DFT results

## the gas-phase dissociation Ti(NMe2)3(OSiH3)⁺ → Ti(NMe2)3 + SiH3O⁺ (rearranged)
ωB97M-V//ωB97X-D3(BJ) results
remark: not checked against measurements
D(0 K): 4.31 eV

## Si dangling bond backed by two Si and one Ge near the interface of the HfO2/SiO2 stack on Si0.5Ge0.5(001) strained to Si, 0.5 Å into the Si0.5Ge0.5 from interface 1, the upper (001) face of Si0.5Ge0.5 against SiO2, total charge +1, reaction: Si-H → bare Si + H in a nearby bond
r²SCAN + transition-state theory with a kT/h prefactor results
remark: one path at one site in one model; a carrier stays in the bands, so the reacting atoms have another charge; the same calculation in HSE06 missed its lab check
log10 of the zero-point-energy-corrected forward reaction frequency in Hz (s⁻¹) at 125 °C: -17.3
log10 of the zero-point-energy-corrected forward reaction frequency in Hz (s⁻¹) at 400 °C: -4.7

## a-InGaZnO (In:Ga:Zn = 3:2:1), O atom (bonded to 3 In and 1 Zn at 2.00 to 2.22 Å), defect-free quenched configuration #5
r²SCAN with semicore states results
remark: such values missed their lab check; a learned potential made the glass
electric quadrupole coupling constant C_Q of the O-17 nucleus: 1.00 MHz

## H/Au(100) with 17.8 H atoms nm⁻² adsorbed on the originally clean surface, 1.34 nm² supercell
rev-vdW-DF2//r²SCAN+rVV10 results
remark: a rebuilt layer, which a real surface needn't reach; r2SCAN+rVV10 missed its lab check on level shifts
WF: 5.03 eV
ΔΦ relative to the unmodified surface: -0.27 eV

## oxygen vacancy near the a-Al2O3/a-SiO2 interface, depth in a-Al2O3 = 2.6 Å, relative to interface 1
DFT-r2SCAN results
remark: one site in one model; a nearby site is lower; a lower state of another sort isn't counted; a lower structure may be missing; the same calculation in HSE06 missed its lab check
Fermi level above the amorphous Al2O3 VBM at which charge states +2 and +1 have equal formation energy: 1.91 eV

## formation of NiAl(s), 2 CH3CHCH2(g) and 3 HI(g) from Ni(CH2CHCH2)2(g), AlI3(g) and 5/2 H2(g)
RPBE//rev-vdW-DF2 results
remark: this method missed its lab check, putting depositions too far uphill
reaction energy (electronic): -0.28 eV
Gibbs free energy change at 200 °C for gaseous reactants and products each at 1 bar: -0.74 eV
Gibbs free energy change at 300 °C for gaseous reactants and products each at 1 bar: -0.86 eV
Gibbs free energy change at 400 °C for gaseous reactants and products each at 1 bar: -0.98 eV

## Si0.5Ge0.5(100)-(2×1), with one Cl on each dimer atom, etch step H(g) → H (on the site's own Ge), with the surface's Ge-Si and Ge-Cl parted, and Si-Cl formed (the first reaction of H• near the Ge-Si back bond of (*Si)GeCl3; once the site has reacted with 2 Cl2), at a site where one Ge atom starts bonded to Cl at 2.17, Cl at 2.17, Cl at 2.17, Si at 2.52 Å, 1.22 nm² cell
r²SCAN+rVV10 results
remark: not checked against measurements; includes the strain of a crowded layer; one random arrangement of the alloy
E_ads before reaction (negative = bound): -0.06 eV

## SiC (space group P63mc), interstitial He at the Si core of the basal 90° Shockley partial, 4H polytype, Burgers vector 1/3⟨1-100⟩, line along ⟨11-20⟩, glide plane (0001), core structure: glide set, with the double-period reconstruction, one defect per 12.3 Å of line
HSE06 on r²SCAN geometries results
remark: the same calculation in r2SCAN missed its lab check in Si
defect–dislocation interaction energy at defect charge q = 0, with attraction counted as positive: 0.57 eV